| crystal | system | functional | remark | ΔEB(Zn 1s, initial state) with respect to the pristine-film Zn average [eV] | initial-state ΔBE(Zn 1s) vs. the same atom without the defect [eV] |
|---|---|---|---|---|---|
| low-density amorphous structure of InGaZnO4 at 5.24 grams per cubic centimetre | Zn atom (bonded to 4 O; 3.81 Å from the defect) at interstitial H (charge +1; as a hydroxyl; nearest metals Ga at 2.4 Å, Zn at 2.5 Å, Ga at 2.7 Å, Ga at 3.4 Å and Zn at 3.5 Å) | r²SCAN | not checked against measurements; a learned potential made the glass; without the cell's charged background, about 0.2 eV higher per unit of positive charge; with the core hole its sign may differ | 0.65 | 0.01 |